## tantalum tin telluride (Ta2Sn3Te10) (P-3m1)
r2SCAN+rVV10 results
cell parameter a: 3.966 Å
c-axis lattice parameter: 33.83 Å
ρ: 7.184 g cm⁻³
nearest-neighbor distance averaged over all atoms: 2.889 Å

## intermetallic Ti4CoAu3 (P4/mmm)
PBEsol+DMFT results
largest lasting magnetic moment of any d shell in the paramagnetic regime: 0.619 μB
largest equal-time local magnetic moment of any d shell: 1.721 μB
mass enhancement m*/m: 1.534

## LiNCO (Pm)
DFT-HSE06 results
calculated direct band gap: 5.724 eV
median optical transition energy E_med: 8.338 eV

## intermetallic BaGa (P-1)
DFT-PBEsol results
DOS near EF (about ±0.2 eV): 0.639 states/eV per atom
modulus of rigidity (Hill average): 14.39 GPa
modulus of elasticity (Hill average): 36.60 GPa
Hill-averaged Poisson ratio: 0.272
polycrystalline P-wave velocity: 2.906 km s⁻¹
shear sound speed (polycrystalline): 1.627 km s⁻¹

## copper molybdenum chloride (Cu2MoCl6) (R-3), -1.5% (0001) biaxial strain
r2SCAN+D3(BJ) results
magnetic moment per atom: 0.2 μ_B/atom

## Sn5SSe3Te (I4mm), at 1 GPa
DFT-HSE06 results
remark: doubtful: the gap is so narrow that the bands may be crossed or inverted
calculated direct band gap: 0.194 eV

## C2H4O2SSe (Pc), at p = 6 GPa
HSE06+D3(BJ) results
electron effective mass m*: 0.78 m_0

## sodium aluminum nickel oxide (Na2AlNiO4) (P2/m), at p = 6 GPa
MGGAC results
remark: not the ground state
magnetic moment per atom: 0.0 μ_B/atom

## beta-BBO (BaB2O4), uniaxial strain ∥ [0001]: -1%
DFT-r2SCAN results
strain-induced change in total energy: 0.211 meV/atom
uniaxial stress σ (positive in tension): -0.499 GPa

## intermetallic TaCr2Ga (P4/mmm)
PET-OMat-S (machine-learned potential) results
modulus of rigidity (Hill average): 84.02 GPa
modulus of elasticity (Hill average): 211.0 GPa
elastic modulus C11: 231.3 GPa
elastic modulus C12: 68.17 GPa
elastic modulus C13: 115.2 GPa
elastic modulus C33: 246.0 GPa

## ordered Cd0.4Zn0.6Se (I-4m2), +1.2% (001) biaxial strain
DFT-HSE06 results
electron effective mass m*: 0.12 m_0

## Mn3FeCo2Ni6 (Pmm2), +2% biaxial strain in the (001) plane
PBEsol+DMFT results
largest lasting magnetic moment of any d shell in the paramagnetic regime: 3.256 μB
largest equal-time local magnetic moment of any d shell: 3.487 μB

## intermetallic Ag7Mg (Fmmm)
DFT-r2SCAN results
volume per atom: 17 A^3/atom

## indium gallium aluminum arsenide (InGa3Al3As7) (R3m), (0001) plane strained biaxially by -2.25%, remaining dimensions unchanged
DFT-HSE06 results
calculated direct band gap: 1.382 eV
orientationally averaged effective hole mass (harmonic average): 0.269 m_0
strain-induced change in total energy: 13.92 meV/atom
mean in-plane stress σ∥ (positive = tensile): -4.395 GPa

## intermetallic Ta6NiAl (Pm-3)
DFT-PBEsol results
bulk modulus: 202 GPa

## C6H5FN2 (P-1)
rVV10 results
volume per atom: 10 A^3/atom

## TlOBr (Pmmn), at the lattice parameters of TlOCl
rev-vdW-DF2 results
modulus of rigidity (Hill average): 16.29 GPa
modulus of elasticity (Hill average): 44.50 GPa
Hill-averaged Poisson ratio: 0.366

## ordered Hg0.5Mg0.25Zn0.25Se (Aem2)
DFT-PBEsol results
remark: doubtful: the gap is so narrow that the bands may be inverted
orientationally averaged effective hole mass (harmonic average): 0.081 m_0

## SrCaCu2F8 (I422), on the lattice of SrCaAg2F8
DFT-r2SCAN results
calculated VBM–CBM gap: 2.1 eV

## ZrTi4O10 (P-3m1)
rVV10 results
orientationally averaged effective hole mass (harmonic average): 2.819 m_0

## Pt3Ni3GeSi5 (P4mm)
optB86b-vdW results
DOS near EF (about ±0.4 eV): 0.295 states/eV per atom

## lead germanide (Pb2Ge3) (R3m)
DFT-r2SCAN results
calculated VBM–CBM gap: 0.0 eV

## magnesium vanadium oxide (MgVO3) (Cmcm), -3% (010) biaxial strain
DSH results
calculated VBM–CBM gap: 6.8 eV

## SrZrSbAsO8 (Cm)
WC results
remark: doubtful
orientationally averaged effective hole mass (harmonic average): 4.000 m_0